Simulation summary

We ran RPBE ΔSCF on r²SCAN+rVV10 geometries on a surface Al atom (bonded to 6 Ru and 3 Al, and to N, C and Co of the adsorbate; 0.2 Å below the adsorbate-free surface's top heavy atom) beside intact adsorbed Co(CO)3(NO) on pristine RuAl(110) (coverage 1.00 per nm²) (remark: its lab check passed, but had no case like this; its calibration, in a metal, may not carry over; at best metastable, as a reacted form is lower) and found that its core-level Al 2p3/2 binding energy (from the Fermi level, calibrated to one measured line) is 72.46 eV.

When a surface Al atom (bonded to 3 O and F, and to F of the adsorbate; 3.2 Å below the adsorbate-free surface's top heavy atom) beside reacted XeF2 (split into Xe (with no bond to the surface) and 2 × F (on Al)) on amorphous Al2O3 with 7.2 F per nm² (coverage 0.90 per nm²) is calculated with r²SCAN ΔSCF on r²SCAN+rVV10 geometries (remark: its lab check passed, but had no case like this; one small patch, and a learned potential made the glass; the surface is metastable, as it has a lower form; its calibration, in a metal, may not carry over; other products may be lower), the core-level Al 2p3/2 binding energy (from the vacuum level of the adsorbate-free surface, calibrated to one measured line) is 82.21 eV.